Calculated properties

crystal & symmetry & method & polycrystalline shear wave velocity [km s⁻¹] & Debye temperature from elastic wave velocities [K] \\
\hline
AlGaIn3P5 & R3m & PBEsol & 2.958 & 343.7 \\
CGe$_3$Si$_3$Sn & Cm, no. 8 & PET-MAD-S 1.6 (machine-learned potential) & 3.232 & 396.1 \\
BrCl$_2$CsPb & Pmn2$_1$, no. 31 & PET-OMAD-S+D3(BJ) (machine-learned potential) & 1.320 & 138.5 \\
Cd$_6$S$_5$Se & P31m, no. 157 & PET-OMAD-S (machine-learned potential) & 1.796 & 205.5 \\
C$_2$InMgMn$_6$ & Fm$\bar{3}$m, no. 225 & PET-OMat-S (machine-learned potential) & 3.070 & 444.4 \\
In2Al8P5As5 & Cm & MACE-MPA-0 (machine-learned potential) & 3.211 & 376.0 \\
Mn$_2$NbO$_7$V & Cm, no. 8 & MACE-MPA-0 (machine-learned potential) & 2.575 & 357.2 \\
CHf$_2$N & P4/mmm, no. 123 & r2SCAN & 3.920 & 561.9 \\